Calculated properties

monoclinic Cd3SbBrCl2 in Pm, #6 by PBEsol+D3(BJ) (remark: doubtful: it includes the strain energy of another functional's geometry) -> energy of mixing ΔE_mix (reference states: Cd3SbBr3 and Cd3SbCl3, both in space group Pm) -3.863 meV atom⁻¹